Calculated properties

ZrO2 (space group C2/m, No. 12); GGA-PBE; energy relative to the Pnma phase -73.11 meV per atom
CoPtPdNi (space group Cmmm, No. 65), under uniaxial strain of +1% in the [001] direction; EAM (force field); strain energy per atom 0.627 meV per atom; uniaxial stress (+ tensile, − compressive) 1.543 GPa